First-principles data

Q: What does r2SCAN+U give for CaVO2 (I41/amd)?
A: The volume is 11.8 Å³ per atom.

Task: estimate the r2SCAN result for Ba$_{4}$TiNb$_{9}$O$_{18}$ (P4/mmm).
Answer: density 6.74 g/cm³, energy above competing phases 5 meV/atom, cohesive energy 6.66 eV/atom and states at Fermi level 0.15 per eV per atom